We ran r²SCAN with semicore states on an In atom (bonded to 6 O at 2.06 to 2.40 Å) in amorphous indium-gallium oxide (1:1 In:Ga) (pristine, quenched model 8) (remark: such values missed their lab check, which had only other elements; a learned potential made the glass) and found that its quadrupole coupling constant C_Q of ¹¹⁵In is -235 MHz.
When an In atom (bonded to 5 O at 2.08 to 2.20 Å) in amorphous In-Zn oxide (In:Zn = 1:2) (defect-free, quenched sample 6) is calculated with LAK on r²SCAN geometries (remark: such values missed their lab check, which had only other elements; a learned potential made the glass; the sign means little, as η is near 1), the quadrupole coupling constant C_Q of ¹¹⁵In is 178 MHz.
We ran LAK on r²SCAN geometries on an In atom (bonded to 7 O at 2.18 to 2.58 Å) in amorphous indium-gallium oxide (3:1 In:Ga) (pristine, quenched model 7) (remark: such values missed their lab check, which had only other elements; a learned potential made the glass) and found that its quadrupole coupling constant C_Q of ¹¹⁵In is 122 MHz.
When an In atom (bonded to 7 O; to 6 O without the defect; 2.63 Å from the defect) at interstitial H (charge -1; as a hydroxyl; nearest metals In at 2.6 Å, In at 2.6 Å, Ga at 2.8 Å, Ga at 2.9 Å and In at 2.9 Å) in amorphous indium-gallium oxide (2:1 In:Ga) is calculated with r²SCAN (remark: such values missed their lab check, which had only other elements; a learned potential made the glass; it may ionize in a larger cell; metals trap two of the electrons, and in HSE06 such forms are almost never as stable as charge +1; includes a lasting rearrangement of the glass; the sign means little, as η is near 1), the quadrupole coupling constant C_Q of ¹¹⁵In is 152 MHz and the η (EFG) is 0.97.